| formula | symmetry | case | method | electron affinity (EA) [eV] | observed |
|---|---|---|---|---|---|
| BiSb | - | (11-20) film, about 9 Å thick, with As for the outermost Sb | PBE | 4.3 | - |
| ZrO₂ | - | thin (010)-oriented layer, about 8 Å thick, with Sn for the outermost Zr | r2SCAN | 4.1 | - |
| monoclinic Bi₄SeTe₅ | P2/m | free-standing 2D crystal, 2 layers | r²SCAN+D4 | 4.5 | - |
| corundum-type In2O3 | R-3c | (0001) surface, 14.8 Å film | r2SCAN | 4.6 | In2O3 (Ia-3): electron affinity = 4.5 eV |
| orthorhombic LiInSe₂ | Pna2₁ | (010) surface plane, 4.3 Å film | r²SCAN+rVV10 | 3.7 | - |
| tetragonal Mg₅S₃Te₂ | I-4m2 | (100) surface plane, 4.3 Å film | HSE06 | 2.8 | - |
| tetragonal ScInN₂ | I4₁/amd | (001) surface plane, 9.1 Å film | LAK | 3.2 | - |
| In₃Al₂GaSe₄Te₂ | - | free-standing 2D crystal | r2SCAN | 4.0 | - |
| orthorhombic In₃P₂Sb | Imm2 | (010) surface plane, 6.4 Å film | r2SCAN | 4.4 | - |
| orthorhombic In₂Ga₃P₅ | Imm2 | (100) surface plane, 8.0 Å film | PBE | 3.9 | - |
| ScAlN2 | - | (11-20) film, about 9 Å thick ({110} on the underlying cubic axes), with In for the outermost Al | HSE06 | 2.9 | - |
| alpha-quartz SiO2 | P3221 | (0001) surface, 5.4 Å film | r²SCAN0+D4 | 3.7 | SiO2 (amorphous): electron affinity = 0.9 eV (298 K) |
| orthorhombic Sc₄InN₅ | Immm | (010) surface plane, 6.8 Å film | PBE | 3.1 | - |
| B3 AlAs | - | (110) surface plane, 12.2 Å film | PBE | 4.3 | AlAs (F-43m): electron affinity = 3.5 eV (300 K) |
| monoclinic HfSnSe₄ | C2/m | free-standing 2D crystal, 2 layers | PBE+D3(BJ) | 5.2 | - |
| rhombohedral Na₂ClBr | R-3m | (11-20) surface plane, 8.0 Å film | r2SCAN | 1.7 | - |